Crystal & Symmetry & System & Method & B-B distance (in the most stable configuration found) [Å] \\
\hline
Cu & Fm-3m & interstitial B-B pair, supercell size: 108 sites & r²SCAN & 1.75 \\